1. SiGe (Cm, No. 8), +1.5% shear strain between [010] and [001]: DFT (PBEsol) hole eff. mass (directional harmonic avg.) 0.136 m_0
2. HgMgSnSe2S2 (C2, No. 5): GLLB-SC hole eff. mass (directional harmonic avg.) 0.532 m_0
3. GaSe, sheet: PW91 (remark: doubtful) hole eff. mass (directional harmonic avg.) 2.898 m_0
4. ScLuAl2O6 (P-3m1, No. 164): r2SCAN meta-GGA hole eff. mass (directional harmonic avg.) 1.112 m_0